First-principles data

CrH2Sc in Pmmm, No. 47 by DFT-PBEsol → lowest q = 0 optical phonon frequency ν_opt (minus sign if imaginary) 166.1 cm^-1